r2SCANh run on Cu3Al2GaO6 [C2/m] (remark: doubtful: it includes the strain energy of another functional's geometry) finished: mixing enthalpy with respect to R-3m CuGaO2 and R-3m CuAlO2 = 5.891 meV/atom